First-principles data

Crystal  System  Theory  Remark  Result
amorphous HfO2 with 6.7 OH per 100 Å² of surface  reaction [C6H5N]H* + LaCp3 → [C6H5N]La(C5H5)2* + CpH (LaCp3 = tris(cyclopentadienyl)lanthanum) at a full inhibitor layer of aniline (bound by aniline + OH* → C6H6N* + H2O; 4.2 per nm²), less one molecule per cell,, lateral cell area 1.19 nm², under 10 Pa of gas  transition-state theory on HSE06-D3(BJ)//r²SCAN+rVV10  not checked against measurements; one patch of a glass that a learned potential made; with estimated vibrations  Arrhenius activation energy of the reaction from the adsorbed state (250 °C) 2.05 eV; log10 of the rate constant of the reaction from the adsorbed state in s⁻¹ (250 °C) -6.7; log10 of the reverse rate constant in s⁻¹ (250 °C) 9.4; log10 of the reaction probability per collision (250 °C) -15.8
clean TiN(100)  reaction [C4H10O3P]* + Mo(CO)6 → [C4H10O3P]Mo(CO)5* + CO at a full inhibitor layer of butylphosphonic acid (bound by BuPO3H2 → PC4H10O3* + ½ H2; 5.6 per nm²), less one molecule per cell,, lateral cell area 1.78 nm², under 10 Pa of gas  transition-state theory on r²SCAN+rVV10  not checked against measurements; from a constrained structure, not a true saddle; its electronic state is in doubt; with estimated vibrations  Arrhenius activation energy of the reaction from the adsorbed state (250 °C) 3.76 eV; log10 of the prefactor of the reaction from the adsorbed state in s⁻¹ (250 °C) 10.6; log10 of the rate constant of the reaction from the adsorbed state in s⁻¹ (250 °C) -25.6
W(110) (clean surface)  reaction [C6H5N]H* + AlEt3 → [C6H5N]AlEt2* + C2H6 (AlEt3 = triethylaluminium) at a full inhibitor layer of aniline (bound by aniline → C6H6N* + ½ H2; 2.7 per nm²), lateral cell area 1.48 nm², under 10 Pa of gas  transition-state theory on r²SCAN+rVV10  not checked against measurements; with estimated vibrations  Arrhenius activation energy of the reaction from the adsorbed state (250 °C) 1.11 eV; log10 of the prefactor of the reaction from the adsorbed state in s⁻¹ (250 °C) 13.0; log10 of the rate constant of the reaction from the adsorbed state in s⁻¹ (250 °C) 2.4; log10 of the reverse rate constant in s⁻¹ (250 °C) -0.6; Arrhenius activation energy of desorption of the gaseous product (250 °C) 0.42 eV; log10 of the prefactor of desorption of the gaseous product in s⁻¹ (250 °C) 15.8
amorphous SiO2 with 4.1 OH per 100 Å² of surface  reaction O-H* + Ir(MeCp)(chd) → O-Ir(chd)* + MeCpH (Ir(MeCp)(chd) = (1,3-cyclohexadiene)(methylcyclopentadienyl)iridium), lateral cell area 1.45 nm², under 10 Pa of gas  transition-state theory on ωB97M-V//r²SCAN+rVV10  r2SCAN+rVV10 missed its lab check on sticking probabilities; a lower path may exist; one patch of a glass that a learned potential made; the slab has a lower form  Arrhenius activation energy of the reaction from the adsorbed state (250 °C) 2.03 eV; log10 of the rate constant of the reaction from the adsorbed state in s⁻¹ (250 °C) -6.4; log10 of the reverse rate constant in s⁻¹ (250 °C) 2.7; log10 of the reaction probability per collision (250 °C) -14.2